Computed values

compound, case, theory, remark, (+5/+1) charge transition level above the VBM of amorphous ZrO2 [eV]
defect complex of an oxygen vacancy and an added nitrogen atom near the a-ZrO2/a-Al2O3 heterointerface, 0.1 Å from interface 1 on the amorphous Al2O3 side, TASK, one site in one model; the defect moves or rebonds away from this site; an unsure charge correction; its depth differs with its charge; the same calculation in HSE06 missed its lab check, 1.12